Relaxed structures from a DFT study of Mg on Al's site at the perfect basal screw dislocation in AlN (P63mc)

They can include metastable forms and reference structures, such as a clean host or a free molecule. Learned potentials proposed many of the starting structures, and made any amorphous part.

The defect in the perfect supercell (Al287MgN288, net moment 1 μB), relaxed in r2SCAN:
576
Lattice="16.144 -14.9349 0 16.144 14.9349 0 0 0 12.4276" pbc="T T T"
N 17.938 -12.882 0
Al 14.341 -12.466 0
N 14.345 -10.564 0
N 19.74 -10.556 0
Al 12.55 -9.975 0
Al 17.938 -9.988 0
N 12.555 -8.075 0
N 17.938 -8.084 0
N 23.321 -8.075 0
Al 8.967 -7.483 0
Al 14.348 -7.486 0
Al 19.731 -7.489 0
N 8.97 -5.584 0
N 14.351 -5.587 0
N 19.731 -5.589 0
N 25.112 -5.585 0
Al 7.176 -4.993 0
Al 12.557 -4.996 0
Al 17.938 -4.998 0
Al 23.318 -4.996 0
N 7.179 -3.093 0
N 12.559 -3.097 0
N 17.937 -3.098 0
N 23.316 -3.097 0
N 28.694 -3.094 0
Al 3.61 -2.494 0
Al 8.973 -2.505 0
Al 14.352 -2.507 0
Al 19.73 -2.507 0
Al 25.109 -2.506 0
N 3.728 -0.623 0
N 8.981 -0.606 0
N 14.354 -0.607 0
N 19.73 -0.607 0
N 25.106 -0.606 0
N 30.484 -0.601 0
Mg 1.796 -0.097 0
Al 7.185 -0.02 0
Al 12.561 -0.017 0
Al 17.937 -0.017 0
Al 23.314 -0.017 0
Al 28.692 -0.018 0
N 7.183 1.883 0
N 12.561 1.883 0
N 17.937 1.883 0
N 23.314 1.883 0
N 28.692 1.884 0
Al 3.635 2.47 0
Al 8.976 2.471 0
Al 14.353 2.474 0
Al 19.73 2.474 0
Al 25.107 2.473 0
N 8.974 4.372 0
N 14.353 4.374 0
N 19.73 4.373 0
N 25.109 4.373 0
Al 7.181 4.96 0
Al 12.559 4.962 0
Al 17.938 4.965 0
Al 23.316 4.963 0
N 12.557 6.862 0
N 17.938 6.864 0
N 23.318 6.862 0
Al 8.971 7.451 0
Al 14.351 7.452 0
Al 19.729 7.458 0
N 14.348 9.351 0
N 19.73 9.359 0
Al 12.555 9.942 0
Al 17.938 9.965 0
N 17.939 11.876 0
Al 14.346 12.432 0
N 15.233 -13.048 1.558
Al 17.017 -12.464 1.591
N 11.655 -10.562 1.554
N 17.036 -10.556 1.56
Al 15.235 -9.975 1.555
Al 20.637 -9.976 1.562
N 9.864 -8.073 1.553
N 15.246 -8.076 1.554
N 20.63 -8.076 1.553
Al 11.658 -7.485 1.554
Al 17.041 -7.489 1.553
Al 22.425 -7.486 1.553
N 6.28 -5.584 1.553
N 11.661 -5.585 1.553
N 17.041 -5.589 1.553
N 22.421 -5.587 1.553
Al 9.867 -4.995 1.554
Al 15.248 -4.997 1.553
Al 20.628 -4.997 1.553
Al 26.009 -4.995 1.554
N 4.493 -3.098 1.561
N 9.87 -3.096 1.554
N 15.249 -3.098 1.553
N 20.626 -3.098 1.553
N 26.005 -3.096 1.554
Al 6.286 -2.502 1.556
Al 11.663 -2.506 1.554
Al 17.041 -2.507 1.553
Al 22.42 -2.507 1.553
Al 27.799 -2.505 1.554
N 6.312 -0.604 1.568
N 11.667 -0.607 1.554
N 17.042 -0.608 1.553
N 22.418 -0.607 1.553
N 27.793 -0.605 1.554
Al 4.515 -0.023 1.558
Al 9.873 -0.017 1.554
Al 15.249 -0.017 1.553
Al 20.626 -0.017 1.553
Al 26.002 -0.017 1.553
Al 31.37 -0.022 1.572
N 4.499 1.887 1.561
N 9.872 1.883 1.554
N 15.249 1.883 1.553
N 20.625 1.883 1.553
N 26.002 1.883 1.553
Al 6.293 2.47 1.558
Al 11.665 2.473 1.554
Al 17.042 2.474 1.553
Al 22.418 2.473 1.553
Al 27.796 2.472 1.554
N 6.285 4.372 1.554
N 11.663 4.373 1.553
N 17.042 4.373 1.553
N 22.419 4.373 1.553
Al 9.87 4.962 1.553
Al 15.249 4.965 1.553
Al 20.627 4.964 1.553
Al 26.005 4.962 1.553
N 9.867 6.861 1.553
N 15.249 6.864 1.553
N 20.627 6.864 1.552
Al 11.661 7.452 1.553
Al 17.042 7.458 1.552
Al 22.422 7.452 1.553
N 11.658 9.351 1.553
N 17.042 9.359 1.551
Al 15.245 9.941 1.553
Al 20.63 9.941 1.555
N 15.236 11.837 1.555
Al 17.03 12.441 1.57
N 0.826 -0.623 1.67
N 17.94 -13.048 3.117
Al 14.337 -12.464 3.113
N 14.344 -10.563 3.109
N 19.734 -10.564 3.109
Al 12.55 -9.974 3.108
Al 17.942 -9.975 3.115
N 12.555 -8.075 3.107
N 17.938 -8.076 3.107
N 23.321 -8.074 3.107
Al 8.968 -7.484 3.107
Al 14.348 -7.486 3.108
Al 19.733 -7.487 3.108
N 8.971 -5.585 3.107
N 14.351 -5.587 3.107
N 19.731 -5.587 3.106
N 25.112 -5.585 3.107
Al 7.177 -4.994 3.107
Al 12.557 -4.996 3.107
Al 17.937 -4.998 3.106
Al 23.318 -4.996 3.107
N 7.182 -3.096 3.11
N 12.56 -3.097 3.107
N 17.937 -3.098 3.106
N 23.315 -3.097 3.107
N 28.693 -3.096 3.108
Al 3.59 -2.503 3.107
Al 8.975 -2.506 3.108
Al 14.352 -2.507 3.107
Al 19.73 -2.507 3.107
Al 25.109 -2.506 3.107
N 3.592 -0.601 3.11
N 8.984 -0.606 3.111
N 14.354 -0.607 3.107
N 19.73 -0.608 3.106
N 25.105 -0.606 3.107
N 30.462 -0.604 3.122
Al 1.787 -0.022 3.127
Al 7.193 -0.016 3.115
Al 12.562 -0.017 3.107
Al 17.938 -0.017 3.107
Al 23.313 -0.017 3.107
Al 28.682 -0.016 3.112
N 7.186 1.885 3.112
N 12.561 1.883 3.107
N 17.937 1.883 3.107
N 23.314 1.883 3.107
N 28.688 1.885 3.109
Al 3.592 2.468 3.11
Al 8.978 2.473 3.109
Al 14.353 2.473 3.107
Al 19.73 2.474 3.106
Al 25.107 2.473 3.107
N 8.974 4.373 3.107
N 14.353 4.373 3.107
N 19.73 4.374 3.106
N 25.109 4.373 3.107
Al 7.181 4.961 3.109
Al 12.559 4.963 3.107
Al 17.937 4.965 3.106
Al 23.316 4.963 3.107
N 12.557 6.862 3.107
N 17.937 6.864 3.106
N 23.318 6.862 3.107
Al 8.971 7.451 3.107
Al 14.351 7.453 3.107
Al 19.731 7.452 3.107
N 14.349 9.351 3.108
N 19.733 9.35 3.108
Al 12.555 9.941 3.107
Al 17.939 9.941 3.108
N 17.942 11.837 3.114
Al 14.343 12.433 3.109
N 15.244 -13.051 4.661
Al 17.038 -12.464 4.668
N 11.654 -10.562 4.661
N 17.038 -10.563 4.662
Al 15.244 -9.975 4.662
Al 20.633 -9.975 4.662
N 9.864 -8.073 4.66
N 15.246 -8.075 4.66
N 20.629 -8.075 4.66
Al 11.658 -7.485 4.661
Al 17.039 -7.486 4.661
Al 22.424 -7.485 4.66
N 6.279 -5.584 4.66
N 11.661 -5.586 4.66
N 17.041 -5.587 4.66
N 22.421 -5.586 4.66
Al 9.867 -4.995 4.66
Al 15.247 -4.997 4.66
Al 20.628 -4.997 4.66
Al 26.008 -4.995 4.66
N 4.489 -3.093 4.662
N 9.871 -3.096 4.661
N 15.249 -3.097 4.66
N 20.626 -3.098 4.66
N 26.004 -3.096 4.661
Al 6.283 -2.505 4.661
Al 11.664 -2.507 4.661
Al 17.042 -2.507 4.66
Al 22.419 -2.507 4.66
Al 27.798 -2.505 4.661
N 0.894 -0.604 4.682
N 6.287 -0.605 4.662
N 11.668 -0.607 4.661
N 17.043 -0.608 4.66
N 22.417 -0.607 4.66
N 27.788 -0.606 4.664
Al 4.491 -0.018 4.661
Al 9.876 -0.016 4.663
Al 15.25 -0.017 4.66
Al 20.625 -0.017 4.66
Al 25.999 -0.017 4.662
Al 31.386 -0.021 4.662
N 4.491 1.884 4.662
N 9.874 1.884 4.662
N 15.249 1.883 4.66
N 20.625 1.883 4.66
N 26.001 1.884 4.661
Al 6.285 2.472 4.662
Al 11.666 2.473 4.661
Al 17.042 2.474 4.66
Al 22.418 2.473 4.66
Al 27.794 2.473 4.662
N 6.282 4.373 4.661
N 11.664 4.373 4.66
N 17.042 4.373 4.66
N 22.42 4.373 4.66
Al 9.87 4.962 4.661
Al 15.249 4.963 4.66
Al 20.627 4.963 4.66
Al 26.005 4.962 4.661
N 9.867 6.862 4.66
N 15.247 6.862 4.66
N 20.628 6.862 4.66
Al 11.661 7.452 4.66
Al 17.041 7.453 4.66
Al 22.421 7.452 4.66
N 11.658 9.351 4.661
N 17.04 9.351 4.661
Al 15.247 9.943 4.66
Al 20.629 9.943 4.66
N 15.245 11.843 4.66
Al 17.041 12.433 4.663
N 17.942 -13.048 6.214
Al 14.344 -12.465 6.214
N 14.346 -10.564 6.214
N 19.733 -10.562 6.214
Al 12.552 -9.974 6.214
Al 17.939 -9.975 6.214
N 12.555 -8.074 6.214
N 17.938 -8.075 6.214
N 23.32 -8.074 6.214
Al 8.967 -7.484 6.214
Al 14.348 -7.486 6.214
Al 19.732 -7.486 6.214
N 8.97 -5.585 6.214
N 14.351 -5.586 6.214
N 19.731 -5.587 6.214
N 25.111 -5.585 6.214
Al 7.176 -4.994 6.214
Al 12.557 -4.996 6.214
Al 17.938 -4.997 6.214
Al 23.318 -4.996 6.214
N 7.18 -3.095 6.214
N 12.56 -3.097 6.214
N 17.937 -3.098 6.214
N 23.314 -3.097 6.214
N 28.696 -3.094 6.214
Al 3.589 -2.504 6.214
Al 8.974 -2.506 6.214
Al 14.353 -2.507 6.214
Al 19.73 -2.507 6.214
Al 25.108 -2.507 6.214
N 3.593 -0.603 6.214
N 8.977 -0.606 6.214
N 14.356 -0.607 6.214
N 19.73 -0.607 6.214
N 25.102 -0.607 6.214
N 30.484 -0.604 6.214
Al 1.798 -0.015 6.214
Al 7.183 -0.017 6.214
Al 12.563 -0.017 6.214
Al 17.937 -0.017 6.214
Al 23.312 -0.017 6.214
Al 28.692 -0.018 6.214
N 7.182 1.884 6.214
N 12.562 1.883 6.214
N 17.937 1.883 6.214
N 23.313 1.883 6.214
N 28.693 1.884 6.214
Al 3.592 2.471 6.214
Al 8.976 2.473 6.214
Al 14.354 2.473 6.214
Al 19.73 2.473 6.214
Al 25.105 2.473 6.214
N 8.973 4.373 6.214
N 14.353 4.373 6.214
N 19.731 4.373 6.214
N 25.108 4.373 6.214
Al 7.18 4.961 6.214
Al 12.56 4.963 6.214
Al 17.938 4.963 6.214
Al 23.315 4.963 6.214
N 12.558 6.862 6.214
N 17.938 6.862 6.214
N 23.318 6.862 6.214
Al 8.97 7.451 6.214
Al 14.351 7.453 6.214
Al 19.731 7.453 6.214
N 14.35 9.353 6.214
N 19.733 9.351 6.214
Al 12.556 9.941 6.214
Al 17.938 9.942 6.214
N 17.94 11.839 6.214
Al 14.347 12.432 6.214
N 0.894 -0.604 7.745
N 15.244 -13.051 7.766
Al 17.038 -12.464 7.76
N 11.654 -10.562 7.766
N 17.038 -10.563 7.765
Al 15.244 -9.975 7.766
Al 20.633 -9.975 7.765
N 9.864 -8.073 7.767
N 15.246 -8.075 7.767
N 20.629 -8.075 7.767
Al 11.658 -7.485 7.767
Al 17.04 -7.487 7.766
Al 22.424 -7.485 7.767
N 6.279 -5.584 7.767
N 11.661 -5.586 7.767
N 17.041 -5.587 7.768
N 22.421 -5.586 7.767
Al 9.867 -4.995 7.767
Al 15.247 -4.997 7.767
Al 20.628 -4.997 7.767
Al 26.008 -4.995 7.767
N 4.489 -3.093 7.766
N 9.871 -3.096 7.766
N 15.249 -3.097 7.768
N 20.626 -3.098 7.768
N 26.004 -3.096 7.767
Al 6.283 -2.505 7.767
Al 11.664 -2.507 7.767
Al 17.042 -2.507 7.767
Al 22.419 -2.507 7.767
Al 27.798 -2.505 7.766
N 6.287 -0.605 7.765
N 11.668 -0.607 7.766
N 17.043 -0.608 7.767
N 22.417 -0.607 7.768
N 27.788 -0.606 7.763
Al 4.491 -0.018 7.766
Al 9.876 -0.016 7.765
Al 15.25 -0.017 7.767
Al 20.625 -0.017 7.768
Al 25.999 -0.017 7.765
Al 31.386 -0.021 7.765
N 4.491 1.884 7.766
N 9.874 1.884 7.766
N 15.249 1.883 7.768
N 20.625 1.883 7.768
N 26.001 1.884 7.766
Al 6.285 2.472 7.766
Al 11.666 2.473 7.767
Al 17.042 2.474 7.767
Al 22.418 2.473 7.767
Al 27.794 2.473 7.765
N 6.282 4.373 7.767
N 11.664 4.373 7.767
N 17.042 4.373 7.768
N 22.42 4.373 7.767
Al 9.87 4.962 7.767
Al 15.249 4.963 7.767
Al 20.627 4.963 7.767
Al 26.005 4.962 7.767
N 9.867 6.862 7.767
N 15.247 6.862 7.767
N 20.628 6.862 7.767
Al 11.661 7.452 7.767
Al 17.041 7.453 7.767
Al 22.421 7.452 7.767
N 11.658 9.351 7.767
N 17.04 9.351 7.767
Al 15.247 9.943 7.767
Al 20.629 9.943 7.767
N 15.245 11.843 7.767
Al 17.041 12.433 7.764
N 17.94 -13.048 9.31
Al 14.337 -12.465 9.314
N 14.344 -10.563 9.318
N 19.734 -10.564 9.319
Al 12.55 -9.974 9.319
Al 17.942 -9.976 9.312
N 12.555 -8.075 9.321
N 17.938 -8.076 9.321
N 23.321 -8.074 9.32
Al 8.968 -7.484 9.321
Al 14.348 -7.486 9.319
Al 19.733 -7.487 9.32
N 8.971 -5.585 9.32
N 14.351 -5.587 9.321
N 19.731 -5.587 9.321
N 25.112 -5.585 9.321
Al 7.177 -4.994 9.32
Al 12.557 -4.996 9.321
Al 17.937 -4.998 9.321
Al 23.318 -4.996 9.32
N 7.182 -3.096 9.318
N 12.56 -3.097 9.321
N 17.937 -3.098 9.321
N 23.315 -3.097 9.321
N 28.693 -3.096 9.319
Al 3.59 -2.503 9.32
Al 8.975 -2.506 9.319
Al 14.352 -2.507 9.321
Al 19.73 -2.507 9.321
Al 25.109 -2.506 9.32
N 3.592 -0.601 9.318
N 8.984 -0.606 9.316
N 14.354 -0.607 9.321
N 19.73 -0.608 9.321
N 25.105 -0.606 9.321
N 30.462 -0.604 9.305
Al 1.787 -0.022 9.301
Al 7.193 -0.016 9.312
Al 12.561 -0.017 9.32
Al 17.938 -0.017 9.321
Al 23.313 -0.017 9.321
Al 28.682 -0.016 9.315
N 7.186 1.885 9.316
N 12.561 1.883 9.32
N 17.937 1.883 9.321
N 23.314 1.883 9.321
N 28.688 1.885 9.319
Al 3.592 2.468 9.317
Al 8.978 2.473 9.319
Al 14.353 2.473 9.321
Al 19.73 2.474 9.321
Al 25.107 2.473 9.32
N 8.974 4.373 9.32
N 14.353 4.373 9.321
N 19.73 4.374 9.321
N 25.109 4.373 9.321
Al 7.181 4.961 9.319
Al 12.559 4.963 9.321
Al 17.937 4.965 9.321
Al 23.316 4.963 9.321
N 12.557 6.862 9.321
N 17.937 6.864 9.322
N 23.318 6.862 9.32
Al 8.971 7.45 9.321
Al 14.351 7.453 9.32
Al 19.731 7.452 9.32
N 14.349 9.351 9.32
N 19.733 9.35 9.32
Al 12.555 9.941 9.32
Al 17.939 9.942 9.319
N 17.942 11.837 9.313
Al 14.343 12.433 9.319
Al 17.017 -12.465 10.836
N 0.826 -0.623 10.758
N 15.233 -13.048 10.869
N 11.655 -10.562 10.874
N 17.036 -10.556 10.868
Al 15.235 -9.976 10.873
Al 20.637 -9.976 10.866
N 9.864 -8.073 10.874
N 15.246 -8.076 10.874
N 20.63 -8.076 10.874
Al 11.658 -7.485 10.874
Al 17.041 -7.489 10.875
Al 22.425 -7.486 10.874
N 6.281 -5.584 10.874
N 11.661 -5.585 10.874
N 17.041 -5.589 10.875
N 22.421 -5.587 10.874
Al 9.867 -4.995 10.874
Al 15.248 -4.997 10.874
Al 20.628 -4.997 10.875
Al 26.009 -4.995 10.874
N 4.493 -3.098 10.867
N 9.87 -3.096 10.874
N 15.249 -3.098 10.874
N 20.626 -3.098 10.874
N 26.005 -3.096 10.874
Al 6.286 -2.502 10.871
Al 11.663 -2.506 10.874
Al 17.041 -2.507 10.874
Al 22.42 -2.507 10.874
Al 27.799 -2.505 10.873
N 6.312 -0.604 10.859
N 11.667 -0.607 10.874
N 17.042 -0.608 10.874
N 22.418 -0.607 10.874
N 27.793 -0.605 10.874
Al 4.515 -0.023 10.869
Al 9.873 -0.017 10.873
Al 15.249 -0.017 10.874
Al 20.626 -0.017 10.874
Al 26.002 -0.017 10.874
Al 31.37 -0.022 10.855
N 4.499 1.887 10.867
N 9.872 1.883 10.873
N 15.249 1.883 10.874
N 20.625 1.883 10.874
N 26.002 1.883 10.874
Al 6.293 2.471 10.87
Al 11.665 2.473 10.874
Al 17.042 2.474 10.874
Al 22.418 2.473 10.874
Al 27.796 2.472 10.874
N 6.285 4.372 10.873
N 11.663 4.373 10.874
N 17.042 4.373 10.874
N 22.419 4.373 10.874
Al 9.87 4.962 10.874
Al 15.249 4.965 10.874
Al 20.627 4.964 10.875
Al 26.005 4.962 10.874
N 9.867 6.861 10.874
N 15.249 6.864 10.874
N 20.627 6.864 10.875
Al 11.661 7.452 10.874
Al 17.042 7.458 10.876
Al 22.422 7.452 10.874
N 11.658 9.351 10.874
N 17.042 9.359 10.877
Al 15.245 9.941 10.874
Al 20.63 9.941 10.872
N 15.236 11.837 10.873
Al 17.03 12.441 10.857
